HSE06 run on ordered Hf0.5Zr0.5O2 (space group Pc, No. 7), W_Hf–La_Zr complex, polar orthorhombic phase, Hf and Zr in alternate (001) planes, charge 0, spin 1/2, about C1 symmetry, nucleus: Hf with 7 O at 2.04 to 2.25 Å, 3.84 Å from the atom with the most spin (remark: hardly checked against measurements for such a metal; the isotropic part lacks core polarization) finished: isotropic ¹⁷⁷Hf hyperfine coupling a = 4.24 MHz, axial ¹⁷⁷Hf hyperfine coupling b (A∥ = a + 2b) = 0.43 MHz
r2SCAN on HSE06 geometries run on HfO2 (space group Pca2_1, No. 29), Ta_Hf–Sr_Hf complex, charge 0, spin 1/2, about C1 symmetry, nucleus: Hf with 7 O at 2.01 to 2.31 Å, 2.08 Å from the atom with the most spin (remark: this charge is never the stable one; the electron may be partly the host's own; the isotropic part lacks core polarization) finished: isotropic ¹⁷⁷Hf hyperfine coupling a = -22.0 MHz, axial ¹⁷⁷Hf hyperfine coupling b (A∥ = a + 2b) = -0.86 MHz